Task: estimate the RPBE ΔSCF on r2SCAN+rVV10 geometries result for a Cl atom (bonded to Ti, and to W of the surface; one of 4 alike) of intact adsorbed TiCl4 on pristine tungsten (110) substrate (coverage 0.88 per nm²) (remark: not checked against measurements; at best metastable, as a reacted form is lower).
Answer: Cl 2p3/2 BE shift (after adding the work function of the surface without adsorbates, reference: Cl attached to Ti in TiCl4 vapor) -2.41 eV

Q: What does HSE06 ΔSCF on r2SCAN+rVV10 geometries give for a Cl atom (bonded to 2 Zn of the surface) of reacted BCl3 (split into BCl2 (on O and Zn) and Cl (on Zn)) on adsorbate-free wurtzite-type ZnO(10-10) (coverage 0.75 per nm²) (remark: not checked against measurements; other products may be lower)?
A: The Cl 2p3/2 binding energy shift relative to Cl bonded to B in gas-phase BCl3 is -3.15 eV.